{"compound": "rutile GeO₂", "system": "copper on the germanium site (Cu_Ge), charge +1, spin 2, about C2v symmetry, nucleus: Ge with 6 O at 1.82 to 1.98 Å, 2.94 Å from the atom with the most spin, mean of 2 alike", "method": "DFT-HSE06", "remark": "the isotropic part lacks core polarization", "isotropic component of the germanium-73 hyperfine tensor [MHz]": 3.32, "⁷³Ge dipolar hyperfine constant T (A∥ = a_iso + 2T) [MHz]": -0.09}
{"compound": "Ge", "system": "gallium on a lattice site paired with nitrogen on a lattice site (Ga_Ge–N_Ge), at the measured lattice, charge -1, spin 1/2, about C3v symmetry, nucleus: Ge with 4 Ge at 2.45 to 2.47 Å, 6.36 Å from the atom with the most spin, mean of 6 alike", "method": "DD-PBE0 on HSE06 geometries", "remark": "the cell is far too small for this state; sensitive to the k-mesh; the isotropic part lacks core polarization", "isotropic component of the germanium-73 hyperfine tensor [MHz]": -16.4, "⁷³Ge dipolar hyperfine constant T (A∥ = a_iso + 2T) [MHz]": -0.37}